Relaxed structures from a DFT study of a Si vacancy near the interface of Si2N2O on Si(001)

They can include metastable forms and reference structures, such as a clean host or a free molecule. Learned potentials proposed many of the starting structures, and made any amorphous part.

A periodic cell (H16N100O50Si321, charge -3, net moment 1 μB), relaxed in HSE06:
487
Lattice="11.5491 11.5491 0 -11.5491 11.5491 0 -0.0578 0.2343 28.0609" pbc="T T T"
O -4.21 7.492 0.092
O 7.34 7.49 0.092
N -0.22 0.226 0.162
N -0.221 11.773 0.165
N -8.043 14.876 0.367
N 3.508 14.871 0.37
Si -2.04 3.907 0.732
Si -5.008 11.502 0.678
Si 6.545 11.498 0.675
Si -2.042 15.459 0.736
Si -5.67 7.634 0.861
Si 5.881 7.633 0.862
Si 1.363 7.761 0.912
Si -10.167 11.881 0.891
Si 1.381 11.877 0.895
Si -6.449 15.241 0.946
Si 5.102 15.238 0.946
Si 1.362 19.308 0.911
Si -1.073 7.805 1.017
Si -1.846 11.65 0.981
Si 9.706 11.65 0.979
Si -1.073 19.352 1.016
Si 2.081 4.016 1.143
Si 2.083 15.563 1.145
Si -9.652 9.805 2.04
Si 1.895 9.804 2.045
Si -1.921 5.863 2.098
Si -5.591 9.65 2.095
Si 5.962 9.65 2.096
Si -5.731 13.358 2.13
Si 5.819 13.355 2.13
Si -1.925 17.414 2.101
Si 5.586 5.713 2.196
Si 5.587 17.261 2.194
Si -2.015 2.057 2.258
Si -1.792 9.681 2.259
Si -2.016 13.607 2.259
Si -1.789 21.23 2.257
Si 1.676 2.081 2.415
Si 1.925 5.976 2.37
Si 1.676 13.628 2.417
Si 1.923 17.523 2.37
Si -7.651 9.758 3.382
Si 3.899 9.76 3.382
Si -3.904 5.811 3.456
Si -7.742 13.463 3.497
Si 3.808 13.462 3.498
Si -3.906 17.363 3.459
Si -0.068 5.772 3.607
Si -3.766 9.619 3.571
Si 7.787 9.621 3.571
Si 0.092 9.749 3.623
Si -3.915 13.54 3.604
Si 7.635 13.539 3.604
Si -0.071 17.321 3.609
Si 0.096 21.298 3.62
Si 3.827 5.932 3.699
Si 3.827 17.478 3.696
Si -0.183 2.04 3.751
Si -0.183 13.589 3.752
Si -3.871 3.937 4.91
Si -3.864 7.704 4.915
Si -0.013 7.765 4.92
Si -7.682 7.896 4.921
Si 3.868 7.902 4.922
Si -7.72 11.59 4.895
Si -3.849 11.579 4.918
Si 3.831 11.591 4.897
Si 7.705 11.58 4.92
Si -7.713 15.431 4.876
Si 3.837 15.43 4.877
Si -3.873 15.489 4.91
Si -3.863 19.258 4.918
Si -0.013 19.314 4.919
Si -0.032 0.073 5.021
Si -0.034 11.623 5.022
Si -0.066 3.945 5.059
Si -0.069 15.493 5.06
Si 1.933 3.892 6.281
Si -1.942 7.748 6.298
Si -5.776 7.799 6.303
Si 1.924 7.788 6.277
Si 5.773 7.807 6.304
Si -9.621 11.618 6.306
Si -5.789 11.609 6.263
Si -1.969 11.594 6.343
Si 1.927 11.618 6.307
Si 5.763 11.609 6.265
Si 9.584 11.593 6.346
Si 1.933 15.442 6.282
Si -5.802 15.485 6.258
Si 5.748 15.485 6.259
Si -1.94 19.302 6.301
Si 1.923 19.331 6.277
Si -1.999 3.936 6.35
Si -2.002 15.488 6.35
Si 1.942 5.831 7.615
Si 5.74 5.847 7.639
Si -5.788 13.557 7.618
Si 5.769 13.558 7.62
Si 1.94 17.374 7.624
Si 5.741 17.39 7.649
Si -1.957 5.845 7.699
Si -5.783 9.717 7.667
Si -1.969 9.67 7.689
Si 1.9 9.698 7.669
Si 5.769 9.725 7.676
Si 9.584 9.673 7.698
Si -9.617 13.543 7.662
Si -1.971 13.543 7.677
Si 1.925 13.544 7.663
Si 9.597 13.542 7.68
Si -1.958 17.398 7.697
Si 1.899 21.24 7.661
Si -0.004 1.998 9.014
Si -3.892 5.834 9.042
Si 0.016 5.797 8.99
Si 3.828 5.819 9.011
Si -7.718 9.711 9.016
Si -0.021 9.689 9.032
Si 3.834 9.713 9.03
Si -0.02 13.549 9.005
Si -7.696 13.57 9.007
Si -3.894 13.554 9.026
Si 3.852 13.571 9.002
Si 7.668 13.553 9.023
Si -3.895 17.383 9.031
Si 0.012 17.352 8.998
Si 3.827 17.369 9.025
Si -0.013 21.246 9.035
Si -3.886 9.718 9.057
Si 7.665 9.717 9.07
Si 0.011 7.72 10.332
Si 3.828 7.752 10.339
Si 0.016 19.276 10.338
Si 3.828 19.307 10.341
Si 0.032 3.901 10.413
Si -3.906 7.767 10.373
Si 7.64 7.758 10.375
Si -11.521 11.642 10.388
Si -0.026 11.644 10.376
Si -7.707 11.657 10.363
Si -3.905 11.657 10.414
Si 3.844 11.675 10.375
Si 7.683 11.668 10.422
Si -0.015 15.445 10.411
Si 7.684 15.447 10.427
Si -7.725 15.467 10.415
Si -3.908 15.457 10.42
Si 3.822 15.452 10.425
Si -1.931 7.726 11.645
Si -1.932 19.275 11.643
Si -5.831 7.745 11.727
Si 1.923 7.743 11.706
Si 5.713 7.697 11.73
Si -1.952 11.659 11.734
Si 1.912 11.713 11.725
Si 9.648 11.663 11.735
Si 1.929 19.337 11.716
Si -1.903 3.881 11.769
Si 1.926 3.854 11.841
Si -5.83 11.703 11.779
Si 5.742 11.671 11.778
Si -9.594 11.78 11.761
Si -5.827 15.373 11.805
Si -1.957 15.432 11.768
Si 5.746 15.429 11.795
Si 1.892 15.452 11.818
Si -5.886 9.7 13.004
Si -1.935 9.657 12.955
Si 1.909 9.739 12.95
Si 5.699 9.666 12.989
Si -9.594 9.782 12.968
Si -1.902 21.207 12.951
Si -1.952 5.85 13.062
Si 1.952 5.851 13.119
Si -5.85 17.322 13.128
Si -1.988 17.402 13.063
Si 1.925 17.429 13.115
Si 5.75 17.368 13.113
Si -1.777 1.98 13.202
Si -1.984 13.527 13.2
Si -6.149 13.53 13.276
Si 1.876 13.547 13.262
Si -9.271 13.572 13.349
Si 5.752 13.556 13.257
Si -3.901 9.548 14.205
Si 7.68 9.54 14.198
Si 3.773 9.695 14.341
Si -0.001 9.822 14.273
Si 0.031 21.392 14.272
Si -0.029 5.976 14.39
Si -7.771 9.775 14.426
Si -0.06 17.544 14.384
Si -3.86 5.778 14.456
Si -3.997 13.476 14.468
Si 7.795 13.489 14.513
Si -3.903 17.307 14.457
Si 3.855 17.357 14.509
Si 3.831 5.729 14.582
Si 0.17 2.048 14.663
Si 3.796 13.532 14.701
Si -0.073 13.587 14.677
Si -3.959 11.372 15.594
Si 7.684 11.368 15.584
Si -3.957 7.745 15.722
Si 3.771 7.788 15.696
Si -0.013 7.994 15.66
Si -3.947 19.289 15.717
Si 3.786 19.361 15.702
Si -0.005 19.557 15.655
Si -7.724 11.651 15.842
Si -0.024 15.737 15.841
Si -3.712 3.892 15.891
Si 0.083 4.182 15.859
Si 3.798 11.441 15.899
Si -0.126 11.492 15.932
Si -3.819 15.41 15.88
Si -0.041 23.06 15.938
Si -7.871 15.385 16.023
Si 3.808 15.549 16.067
Si -1.996 8.229 16.89
Si -5.8 10.665 16.865
Si 5.856 10.682 16.871
Si -1.987 19.778 16.888
Si 5.645 8.165 17.033
Si 1.861 7.871 17.086
Si -5.897 8.171 17.061
Si -2.221 11.124 17.133
Si 9.412 11.126 17.14
Si 1.872 19.412 17.076
Si -9.615 11.089 17.212
Si 1.823 11.106 17.248
Si -5.774 15.217 17.188
Si 5.904 15.212 17.21
Si -1.777 4.429 17.28
Si 1.896 4.674 17.33
Si -1.871 15.965 17.277
Si 1.789 16.185 17.309
N 1.906 9.459 17.984
N -2.454 9.595 18.034
N 9.115 9.597 18.034
O -2.264 12.549 17.994
O 9.297 12.55 18.001
N 1.687 17.838 18.021
N 1.913 20.968 17.988
N 1.683 6.346 18.051
N -5.489 13.734 18.249
H -1.505 3.372 18.277
N 6.087 13.733 18.251
H -1.515 14.917 18.258
Si -1.776 6.592 18.444
O -6.23 7.24 18.428
O 5.328 7.273 18.419
Si -1.787 18.131 18.434
O 1.513 3.534 18.51
O 1.492 15.045 18.479
N -9.601 12.196 18.602
N 1.939 12.209 18.601
N -5.267 16.232 18.604
N 6.3 16.224 18.622
Si -5.412 12.032 18.682
Si 6.161 12.035 18.704
N -3.285 7.161 19.082
N -3.286 18.719 19.072
Si 1.744 2.208 19.389
Si 5.491 5.969 19.394
Si 1.728 13.753 19.41
Si 5.502 17.513 19.415
Si -3.253 8.858 19.453
Si 8.31 8.861 19.451
Si -2.719 13.002 19.466
Si 8.85 13.003 19.474
Si -4.928 14.804 19.467
Si 6.635 14.796 19.496
N -0.539 7.052 19.649
N -6.693 11.21 19.606
N 4.862 11.215 19.594
N -0.532 18.583 19.629
Si 1.108 6.571 19.679
Si 1.658 9.463 19.684
Si -8.234 11.889 19.698
Si 3.319 11.893 19.699
Si 1.113 18.096 19.665
Si 1.664 20.994 19.675
H -3.634 6.683 19.905
O -4.732 9.382 19.943
O 6.828 9.398 19.93
N -4.066 12.021 19.86
N 7.496 12.027 19.867
N -3.323 14.56 19.945
H -3.655 18.235 19.883
N 4.099 5.143 19.998
O 0.085 9.665 20.042
N -8.181 13.594 19.983
N 3.367 13.599 19.967
N 8.237 14.557 19.961
N 4.109 16.673 20.002
O 0.092 21.194 20.048
N 2.104 19.443 20.341
N 2.102 7.924 20.352
O -1.445 12.722 20.435
O 10.112 12.718 20.45
N -9.013 10.612 20.61
N 2.532 10.635 20.611
Si -7.436 14.968 20.647
Si -0.708 8.408 20.711
Si -6.041 10.018 20.736
Si 5.518 10.017 20.735
Si 4.115 14.962 20.656
Si -0.7 19.935 20.705
N 1.332 5.333 20.794
O -5.288 6.463 20.83
O 6.257 6.475 20.812
O -5.844 14.678 20.83
O 5.704 14.655 20.838
N 1.338 16.856 20.779
N 0.804 2.495 20.927
N -2.324 8.807 20.927
N 0.8 14.035 20.93
N -2.315 20.346 20.925
Si 2.992 5.482 21.236
Si 2.994 17.019 21.236
N -6.823 8.593 21.437
N 4.731 8.601 21.431
Si -0.701 2.073 21.578
Si -4.066 11.887 21.569
Si 7.492 11.886 21.579
Si -0.718 13.619 21.572
Si -3.132 14.809 21.649
Si -3.12 3.255 21.668
O -1.514 3.492 21.787
Si 1.338 3.906 21.769
Si 3.079 8.14 21.8
O -1.52 15.042 21.771
Si 1.338 15.444 21.778
Si 3.073 19.676 21.795
N 3.054 3.888 21.872
N 3.054 15.424 21.876
N -5.527 11.134 21.99
N 6.023 11.141 21.984
H -3.865 4.423 22.119
Si 5.906 7.449 22.085
Si -5.645 7.451 22.094
H -3.862 15.983 22.108
O -0.045 8.192 22.186
O -0.046 19.706 22.181
Si -9.128 10.767 22.277
Si 2.424 10.782 22.282
N -2.853 10.981 22.338
N 8.704 10.975 22.338
N 3.066 6.592 22.512
Si -2.873 9.297 22.464
Si 8.685 9.29 22.461
N -3.52 13.32 22.472
N 8.035 13.314 22.484
N 3.064 18.127 22.511
N -4.378 8.463 22.741
N 7.172 8.468 22.729
O -10.468 11.43 22.839
O 1.079 11.432 22.841
O -7.941 11.692 22.78
O 3.611 11.722 22.756
N -8.982 9.242 22.983
N 2.587 9.261 22.988
N -0.798 1.421 23.203
Si -6.413 11.863 23.227
Si 5.137 11.873 23.222
N -0.805 12.972 23.198
H -5.52 14.091 23.346
N 0.8 4.264 23.435
Si -2.423 12.273 23.39
Si 9.138 12.266 23.394
N -6.385 13.574 23.392
N 5.165 13.583 23.396
H 6.036 14.092 23.393
N 0.795 15.805 23.434
N -6.168 6.389 23.469
N 5.383 6.393 23.464
H -4.759 8.796 23.625
H 6.784 8.813 23.606
Si -0.463 8.078 23.742
Si -0.463 19.612 23.739
Si 0.811 1.091 23.877
O -3.604 6.048 23.874
N -1.825 9.133 23.908
Si 0.801 12.643 23.878
O -3.604 17.6 23.873
N -1.819 20.675 23.904
Si 3.774 5.979 23.98
N -1.024 6.502 23.956
N -9.354 13.682 23.96
N 2.188 13.682 23.965
Si 3.773 17.524 23.983
N -1.028 18.041 23.96
Si -7.682 14.158 24.293
Si 3.861 14.156 24.298
N 3.493 4.321 24.438
Si -0.234 5.103 24.425
N 3.487 15.867 24.443
Si -0.241 16.641 24.424
Si -5.025 5.979 24.618
Si 2.183 9.356 24.638
Si -5.026 17.534 24.615
Si 2.174 20.893 24.634
Si 1.888 3.687 24.663
Si 1.881 15.238 24.675
Si -2.344 5.942 24.836
N 0.869 8.214 24.842
N -6.125 11.361 24.829
N 5.418 11.361 24.821
Si -2.349 17.484 24.838
N 0.864 19.747 24.843
H -9.816 10.672 24.942
H 1.752 10.688 24.945
N -3.021 11.587 24.904
N 8.532 11.578 24.903
N -1.675 4.359 25.032
N -1.68 15.901 25.034
H -6.346 10.427 25.144
H 5.206 10.423 25.132
Si -2.346 10.05 25.269
Si 9.212 10.043 25.267
O 6.546 16.043 25.264
O -5.002 16.05 25.267
N 3.202 6.795 25.402
O -10.987 12.27 25.442
O 0.55 12.266 25.44
N 3.203 18.34 25.403
O -8.119 9.299 25.739
O 3.438 9.304 25.743
O -5.114 7.139 25.764
O 6.436 7.147 25.76
N 0.677 5.529 25.872
Si 1.507 6.985 25.868
N 0.688 17.057 25.863
Si 1.507 18.522 25.867
N -7.425 13.632 25.965
N 4.124 13.627 25.968
O -3.465 9.203 26.107
O 8.097 9.199 26.111
Si -6.126 12.542 26.067
Si 5.424 12.537 26.064
N -4.681 13.52 26.148
N 6.871 13.514 26.143
O -2.645 6.692 26.247
N 1.639 3.247 26.334
O -1.144 10.497 26.279
N -1.756 13.294 26.34
N 9.796 13.294 26.33
N 1.637 14.782 26.343
O -2.648 18.232 26.25
O -1.132 22.045 26.272
Si -3.291 12.539 26.371
Si 8.263 12.535 26.368
Si -1.782 3.438 26.457
Si -0.577 12.029 26.54
Si 10.978 12.03 26.536
Si -1.786 14.986 26.463
Si -3.853 7.722 26.599
Si 3.537 7.949 26.648
Si -4.667 15.182 26.618
Si 6.885 15.176 26.615
Si -3.851 19.269 26.6
Si 3.534 19.495 26.647
Si -8.606 13.987 27.144
Si 2.944 13.978 27.15
Si 0.804 4.421 27.256
Si 0.804 15.961 27.26
N -3.169 3.882 27.38
N 1.978 7.67 27.39
N -3.172 15.435 27.386
N 1.975 19.209 27.39
O -6.1 11.689 27.466
O 5.455 11.682 27.461
O -5.753 15.772 27.615
O 5.798 15.763 27.613
N -0.753 3.985 27.703
O -6.854 8.018 27.733
O 4.699 8.017 27.734
H -1.537 8.171 27.666
N -0.756 15.538 27.706
H -1.537 19.715 27.665
O -9.147 12.57 27.789
O 2.406 12.56 27.795
N -3.409 11.846 28.007
N 8.144 11.845 28.004
